r2SCAN+D3(BJ) run on lanthanum platinum antimonide LaPt3Sb (I4mm) finished: density of states within about 0.2 eV of the Fermi level = 0.487 states/eV per atom
EAM (force field) run on Ti3Pt2Ni (P21/m) (remark: doubtful: it relaxed to a cell whose proportions differ from the given one's by over 8%) finished: volume = 15.4 Å³ per atom
HSEsol run on Mg2Zn3S3Te2 (R3m), (11-20) surface, 4.1 Å thin film finished: ionization energy = 6.61 eV
AM05 run on Sr3Ga3Ge2TaO14 (P321), In_Ge defect, 1/4 substitution (remark: doubtful: it includes the strain energy of another functional's geometry) finished: substitution energy = 3.79 eV
r²SCAN run on V-Fe compound V6Fe7 (R-3m) (remark: doubtful) finished: density of states within about 0.4 eV of the Fermi level = 0.928 states/eV per atom, spin polarisation near the Fermi level = 10.68 %, largest spin moment on one atom = 2.524 μB
GGA-PBEsol run on Ge5S2Se2Te (Cm), V_Ge (q = 0) defect (site 5 of 5), 30-atom supercell finished: computed widest gap near the Fermi level = 0.411 eV, computed gap between filled and empty levels = 0.000 eV
OFR2 run on strontium zinc fluoride SrZnF5 (C2/c) (remark: doubtful: the average over energy may be far from the value at the Fermi level itself, and can even change the other way) finished: density of states within about 0.4 eV of the Fermi level = 0.665 states/eV per atom
WC run on Hg3S2Se (P3m1) finished: computed band gap = 0.00 eV
MACE-MPA-0 (machine-learned potential) run on V3BC (Cmcm) finished: formation energy = -0.59 eV per atom
PET-MAD-S 1.6 (machine-learned potential) run on magnesium cadmium mercury sulfide MgCdHg4S6 (Cm) finished: shear modulus (Hill average) = 14.78 GPa, Young's modulus (Hill average) = 40.74 GPa, highest zone-centre vibration of the computed cell = 332.0 cm⁻¹, energy of mixing from CdHg2S3 and MgHg2S3 in the Cmc21 structure = 0.666 meV/atom, Poisson's ratio (Hill average) = 0.378, longitudinal speed of sound in a polycrystal = 3.499 km/s
HSE06+D3(BJ) run on Sn5S9Se (P3m1) finished: computed widest gap near the Fermi level = 1.592 eV, computed gap between filled and empty levels = 1.592 eV
r²SCAN run on strontium gallium arsenide Sr3Ga2As4 (C2/c) finished: computed widest gap near the Fermi level = 1.099 eV, computed gap between filled and empty levels = 1.099 eV
HSE run on zirconium ruthenium telluride Zr6RuTe2 (P-62m) finished: formation energy = -0.72 eV per atom
GGA-PBEsol run on Li2O (Fm-3m), Ge substituting for O, 1 in 16 finished: substitution energy = 10.00 eV
HSE run on scandium ruthenium nickel silicide ScRuNiSi2 (I-4m2) finished: computed band gap = 0.00 eV
HSEsol run on YAlCO (R-3m), (11-20) surface, 5.2 Å thin film finished: computed band gap = 0.97 eV
r²SCAN run on lead hafnate (P21/m), Sb_Pb defect, Sb doping level: 25% finished: lattice constant a = 5.363 Å, lattice constant b = 3.390 Å, lattice constant c = 8.130 Å, mean distance from the doped site to its 4 nearest neighbours = 2.094 Å, change in volume per atom = -3.159 %
HSE03 run on tin zinc oxide SnZnO2 (Pm), (010) surface, 11.9 Å thin film finished: electron affinity = 2.96 eV
MACE-MPA-0 (machine-learned potential) run on Hf-Zr-Mo compound HfZrMo (I4mm), (100) surface, 6.7 Å thin film (remark: doubtful: the cells may differ in a second way, such as a distortion that only some of them made, so their differences needn't come from the stated change) finished: surface energy = 1.99 J/m²
HSE run on cubic rubidium cadmium fluoride (Pm-3m), Ga_Cd defect, 1/7 substitution finished: computed widest gap near the Fermi level = 4.906 eV, computed gap between filled and empty levels = 0.000 eV
r2SCAN+D3(BJ)+SOC run on Mg6Ga2N (Fm-3m), (111) surface, 9.9 Å film finished: work function = 3.78 eV
vdW-DF-C09 run on Nb4CoAs (P4/mcc) finished: density of states within about 0.4 eV of the Fermi level = 0.842 states/eV per atom
PET-OMAD-S (machine-learned potential) run on La-Sc-Zn-Ga compound La2ScZn3Ga4 (C222), Ag_Zn defect (4-fold site), 1/9 substitution finished: substitution energy = 0.04 eV
GGA-PBEsol run on Ti-Pt-In compound Ti2Pt9In (P4/mmm), substitutional vanadium impurity at the Ti site, 1/4 substitution finished: density of states within about 0.4 eV of the Fermi level = 0.539 states/eV per atom, spin polarisation near the Fermi level = 19.77 %, largest spin moment on one atom = 0.812 μB